According to DFT-PBEsol, K3Cl2I (P-6m2) (under 2 GPa) has a harmonic mean of the directional hole effective masses of 0.861 m₀.